DFT results

We ran r2SCAN+rVV10 on the CsAgCdTe2 (210) surface (Pnma) and found that its surface energy σ is 0.38 J/m2. We ran DFT-r2SCAN on the pyrite-type SnN2 (320) surface and found that its surface energy σ is 1.81 J/m2. When the InBP2 (211) surface (I-42d) is calculated with r2SCAN+rVV10, the surface energy σ is 1.16 J/m2. We ran DFT-r2SCAN on the barium selenite (021) surface (Cc) and found that its surface energy σ is 0.44 J/m2. When the Hf3BeB5 (10-11) surface (P-62m) is calculated with DFT-PBEsol, the surface energy σ is 3.76 J/m2. We ran r2SCAN+rVV10 on the SiS2F12 (01-15) surface (R-3) and found that its surface energy σ is 0.17 J/m2. We ran DFT-r2SCAN on the (311) surface of SnGe2O6 (Pbcn) and found that its surface energy σ is 1.42 J/m2. When the SnGeSiO6 (10-12) surface (P312) is calculated with DFT-r2SCAN, the surface energy σ is 1.58 J/m2. When the (0001) surface of Gd6WO12 (R-3) is calculated with DFT-r2SCAN, the surface energy σ is 0.84 J/m2. We ran r2SCAN+rVV10 on the HfNiGe (111) surface (F-43m) (spin polarization neglected) and found that its surface energy σ is 2.40 J/m2. When the sodium fluorotitanate (01-15) surface (R3) is calculated with DFT-r2SCAN, the surface energy σ is 0.33 J/m2. When the (101) surface of HgNiMn2O6 (C2/m) is calculated with r2SCAN+U, the surface energy σ is 0.83 J/m2. We ran r2SCAN+rVV10 on the K3CuO2F2 (001) surface (Immm) and found that its surface energy σ is 0.44 J/m2. We ran DFT-r2SCAN on the DyAlB4 (131) surface (Cmmm) and found that its surface energy σ is 2.05 J/m2. We ran DFT-r2SCAN on the WC-type ruthenium monoboride (11-22) surface and found that its surface energy σ is 2.89 J/m2. We ran r2SCAN+U on the (112) surface of Pt2TiO6 (P42/mnm) and found that its surface energy σ is 1.77 J/m2. We ran r2SCAN+rVV10 on the RbCu3Se2 (11-26) surface (R-3m) (remark: perhaps lowered by a distortion) and found that its surface energy σ is 0.26 J/m2. We ran r2SCAN+rVV10 on the (010) surface of Ag2HgGeSe3S (Cm) and found that its surface energy σ is 0.46 J/m2. When the SrLaAsS (100) surface (F-43m) is calculated with DFT-r2SCAN, the surface energy σ is 0.49 J/m2. We ran DFT-r2SCAN on the cadmium selenide (210) surface (Pa-3) and found that its surface energy σ is 0.34 J/m2. We ran DFT-r2SCAN on the scandium zirconate (01-4) surface (P-1) and found that its surface energy σ is 1.15 J/m2. We ran r2SCAN+rVV10 on the Ba2HfNbO6 (210) surface (Fm-3m) and found that its surface energy σ is 1.61 J/m2. We ran DFT-r2SCAN on the Li2Ba4SrGa2P4H2S2 (001) surface (Pm) and found that its surface energy σ is 0.29 J/m2. We ran r2SCAN+rVV10 on the (0001) surface of GaSi3Se (P-3m1) and found that its surface energy σ is 0.13 J/m2.